First-principles data

When ordered Cd0.5Zn0.5Se [Pmc21, No. 26] is calculated with HSE06 (remark: without LO-TO splitting), the highest-frequency Γ mode without LO–TO splitting is 210 cm-1. We ran r²SCAN+D3(BJ) on Na3AuI2 [I4/mmm, No. 139] (remark: without LO-TO splitting) and found that its highest-frequency Γ mode without LO–TO splitting is 171 cm-1. When ordered Sc0.4In0.4Al0.2N [R-3m, No. 166] is calculated with PBEsol (remark: without LO-TO splitting), the highest-frequency Γ mode without LO–TO splitting is 660 cm-1. We ran LDA on Ca2Cu2AsSb [P-6m2] (remark: without LO-TO splitting) and found that its highest-frequency Γ mode without LO–TO splitting is 253 cm-1. We ran MACE-MPA-0 (machine-learned potential) on LaAu2Pt3 [Cmmm] (remark: without LO-TO splitting) and found that its highest-frequency Γ mode without LO–TO splitting is 189 cm-1. When CuHf3N4 [Pm-3m, No. 221] is calculated with PBEsol (remark: without LO-TO splitting), the highest-frequency Γ mode without LO–TO splitting is 559 cm-1. When ordered SrSe0.8Te0.2 [Immm, No. 71] (+1.2% uniaxial strain along [001]) is calculated with PBEsol (remark: without LO-TO splitting), the highest-frequency Γ mode without LO–TO splitting is 173 cm-1. When ordered InP0.125As0.75Sb0.125 [R3m, No. 160] is calculated with r2SCAN (remark: without LO-TO splitting), the highest-frequency Γ mode without LO–TO splitting is 313 cm-1. We ran PET-OMat-S (machine-learned potential) on ordered Mg0.5Zn0.5Ga3 [P4/mmm, No. 123] (remark: without LO-TO splitting) and found that its highest-frequency Γ mode without LO–TO splitting is 195 cm-1. We ran r2SCAN on V8Pd [I4/mmm, No. 139] (at 3 GPa) (remark: without LO-TO splitting) and found that its highest-frequency Γ mode without LO–TO splitting is 338 cm-1. We ran PBEsol on Mn3FeRh2 [P4/mmm, No. 123] (remark: without LO-TO splitting) and found that its highest-frequency Γ mode without LO–TO splitting is 288 cm-1. When AgCuZnSiSe4 [I-4] (+1% biaxial strain in the (100) plane, other dimensions held) is calculated with HSE12 (remark: without LO-TO splitting), the highest-frequency Γ mode without LO–TO splitting is 416 cm-1. We ran PBEsol on Sr2CaIn3Bi6 [C2/m, No. 12] (+1.5% shear strain between [001] and [010]) (remark: without LO-TO splitting) and found that its highest-frequency Γ mode without LO–TO splitting is 149 cm-1. We ran PBEsol on Ge2N2O [Cmc21, No. 36] (+1.6% biaxial strain in the (001) plane) (remark: without LO-TO splitting) and found that its highest-frequency Γ mode without LO–TO splitting is 872 cm-1. We ran PBEsol on K2TeBr3Cl3 [Cm, No. 8] (on the lattice of Rb2TeBr3Cl3) (remark: without LO-TO splitting) and found that its highest-frequency Γ mode without LO–TO splitting is 256 cm-1. We ran PBEsol on Ag2HgGeS4 [I-42m, No. 121] (-1% biaxial strain in the (001) plane) (remark: without LO-TO splitting) and found that its highest-frequency Γ mode without LO–TO splitting is 369 cm-1.